Simulation summary

compound, space group, case, functional, result
SnSe2 (tin(IV) selenide), P63/mmc, -, r2SCAN+rVV10, density of states within about 0.2 eV of the Fermi level 0.372 states/eV per atom; energy relative to the octahedral (1T) structure 269.2 meV/atom
Au2CoDy2Tb, P21/m, -, PBE, formation energy -0.6 eV per atom
Ti3SiSe8, C2/m, -1.6% biaxial strain in the (100) plane, PBEsol, volume 20 Å³ per atom
MgCoO2, P3m1, -, PBEsol, volume 12 Å³ per atom
Al4Cu2Ni3Pt, P3m1, -, PBE, formation energy -0.4 eV per atom
CuMg, Pm-3m, applied [001]–[110] shear of +0.75%, PET-OMat-S (machine-learned potential), lowest optical phonon at the zone centre (negative if imaginary) 231.8 cm⁻¹
As4BIn5PSb, Pm, -, PBEsol, volume 26 Å³ per atom
CoFe2Ni4Pt, Pmm2, -, PBEsol, calculated band gap 0.0 eV